Computed values

Compound & Space group & Case & Theory & Largest lasting moment of a d shell in the paramagnet [μB] & Largest instantaneous moment of a d shell [μB] \\
\hline
MnRhSb & F-43m & (110) surface, 10.6 Å film & PBEsol+DMFT & 3.995 & 4.077 \\